Calculated properties

compound & space group & system & lab value & theory & remark & result \\
\hline
BAl3As4 & Amm2 & -1.5% biaxial strain in the (100) plane & - & GFN1-xTB (tight binding) & - & volume 19.1 A^3/atom \\
Sb2 Se2 Te1 & - & atomically thin sheet, +1.5% biaxial strain in its plane & - & HSE06+D3(BJ) & - & calculated E$_{g}$ 0.96 eV \\
B2 Ga1 In1 N4 & P3m1 & - & - & PBE & - & volume 9.7 A^3/atom \\
SnTeO4 & Pnma & - & - & PBE & - & hole conductivity effective mass (directional harmonic mean) 1.680 m₀ \\
Al1 N1 & P6$_{3}$/mmc & -0.75% uniaxial strain along [11-20] & unstrained Al1 N1 (phase not stated): density = 3.26 g/cm³ (298 K, hexagonal) & PBEsol & - & cell length a 2.837 Å; c 4.859 Å; calculated density 4.038 g/cm³; mean nearest-neighbour distance 2.032 Å; shortest N–neighbor distance in the first coordination shell 2.032 Å; d$_{max}$ from N to its first coordination shell 2.044 Å \\
OsS2 & Pa-3 & on the lattice of FeS2 & - & r2SCAN & - & VRH shear modulus G 188.4 GPa; polycrystalline Young's modulus (Hill) 483.3 GPa; elastic stiffness constant C$_{11}$ 739.6 GPa; elastic stiffness constant C$_{12}$ 186.4 GPa; elastic stiffness constant C$_{44}$ 145.0 GPa \\
Au1 Mn1 & Pm$\bar{3}$m & - & Au1 Mn1 (phase not stated): band gap = 0 eV (metallic, no gap) & r2SCAN & not the ground state & calculated E$_{g}$ 0.00 eV \\
ordered CaBr$_{1.5}$Cl$_{0.5}$ & Pm & +1.2% uniaxial strain along [001] & - & HSE06@PBE & - & calculated direct band gap 5.965 eV \\
Na4SeSO8 & F222 & -2.4% uniaxial strain along [100] & - & r2SCAN & - & cell length a 5.840 Å; lattice parameter b 10.00 Å; c 12.48 Å; calculated density 3.016 g/cm³; mean nearest-neighbour distance 1.781 Å; shortest Na–neighbor distance in the first coordination shell 2.292 Å \\
ordered Ta$_{0.2}$Nb$_{0.8}$As & C2/m & - & - & PBEsol & - & ΔH$_{f}$ -0.32 eV per atom \\
CdZnO2 & Pmc21 & +1.5% biaxial strain in the (010) plane & - & PBEsol & without LO-TO splitting & highest phonon wavenumber at q = 0 (without LO–TO splitting) 515 cm^-1 \\
Cd6 S1 Te6 Zn1 & Cm & -0.5% biaxial strain in the (100) plane & - & PBEsol & - & cell length a 14.91 Å; lattice parameter b 4.456 Å; c 13.36 Å; calculated density 5.779 g/cm³; mean nearest-neighbour distance 2.675 Å; shortest Cd–neighbor distance in the first coordination shell 2.532 Å \\
F6 K1 Sn1 Tl1 & P3m1 & - & - & PBE & doubtful & electron effective mass 1.16 m₀ \\
C1 Li1 & Immm & -2.25% biaxial strain in the (100) plane & - & LDA & doubtful & hole conductivity effective mass (directional harmonic mean) 1.717 m₀ \\
La1 O1 S1 & Cmce & - & - & PBEsol & - & electron effective mass 0.63 m₀ \\
F2 Sn1 & P4$_{1}$2$_{1}$2 & +1% biaxial strain in the (110) plane & unstrained F2 Sn1 (monoclinic, C2/c): density = 4.78 g/cm³ (292 K) & PBE & - & cell length a 5.311 Å; c 8.670 Å; calculated density 4.257 g/cm³; mean nearest-neighbour distance 2.116 Å; shortest Sn–neighbor distance in the first coordination shell 2.116 Å; d$_{max}$ from Sn to its first coordination shell 2.370 Å \\
Ag1 Cr1 S2 & P$\bar{3}$m1 & on the lattice of NaCrS2 & - & HSEsol & - & calculated E$_{g}$ 1.28 eV \\
ordered Ga$_{2}$Se$_{1.5}$Te$_{1.5}$ & C2/m & - & - & rev-vdW-DF2 & - & ΔH$_{f}$ -0.27 eV per atom \\
Mg3Pb2SiCl18 & - & sheet & - & HSE06@PBE & - & calculated E$_{g}$ 2.90 eV \\
CuPt-ordered InGaAs2 & R3m & - & Ga0.5In0.5As (alloy): band gap = 0.8 eV (polycrystal, 100 K, direct, n = 5e16 to 2.5e18 cm-3, photoconductivity) & HSE06 & - & calculated E$_{g}$ 0.48 eV \\
CdSnP$_{2}$ chalcopyrite & - & - & Debye temperature = 264 K (chalcopyrite) & PET-OMAD-S (machine-learned potential) & - & elastic stiffness constant C$_{44}$ 41.15 GPa; polycrystalline Poisson's ratio ν (Hill average) 0.286; polycrystalline longitudinal elastic wave velocity v$_{l}$ 4.559 km/s; isotropic aggregate V$_{S}$ 2.494 km/s; Θ$_{D}$ (elastic) 283.0 K \\
C5 Pb1 Si4 & P3m1 & - & - & PBEsol & - & calculated density 5.383 g/cm³; mean nearest-neighbour distance 1.905 Å; cell length a 3.195 Å; c 13.25 Å; average distance from the Pb site to its 4 nearest neighbors 2.167 Å \\
Cu2GaAl2 & P3m1 & - & - & PBEsol & - & cell length a 4.102 Å; c 4.966 Å; calculated density 5.755 g/cm³; mean nearest-neighbour distance 2.450 Å; shortest Al–neighbor distance in the first coordination shell 2.446 Å; d$_{max}$ from Al to its first coordination shell 2.943 Å \\
ZrTi3O8 & Immm & - & - & r2SCAN & doubtful & electron effective mass 1.06 m₀ \\
Pt1 Y2 Zn1 & P4/mmm & +1% biaxial strain in the (001) plane & - & PW91 & - & DOS near E$_{F}$ (about ±0.2 eV) 0.599 states/eV per atom; average band velocity magnitude at E$_{F}$ 4.780 10⁵ m/s \\
B4 Co1 Fe2 Ni1 & Pm & - & - & PBEsol & - & ΔH$_{f}$ -0.43 eV per atom \\
Co2 V1 & P$\bar{3}$m1 & - & - & PBEsol & - & volume 10.9 A^3/atom \\
C1 Ge2 Mn2 Y1 & P4/mmm & spins alternating (001) planes & - & RPBE & - & DOS near E$_{F}$ (about ±0.4 eV) 0.672 states/eV per atom; maximum site-projected spin moment 0.717 μ_B \\
Ga2AlN3 & P3m1 & - & - & PBEsol & - & electron effective mass 0.22 m₀ \\
Ni & - & - & saturation moment per atom = 0.6 μB (bulk) & AM05 & - & total magnetic moment per atom 0.62 Bohr magnetons per atom \\
O6 Si2 Sn1 & C2 & +1.5% biaxial strain in the (001) plane & - & PBEsol & - & E$_{strained}$ − E$_{unstrained}$ 0.828 meV per atom; avg. in-plane stress (+ = tension) 0.825 GPa \\
Cl1 Na1 & - & on the lattice of NaBr & unstrained Cl1 Na1 (Fm-3m): band gap = 8.9 eV & PBE0 & - & calculated E$_{g}$ 6.58 eV \\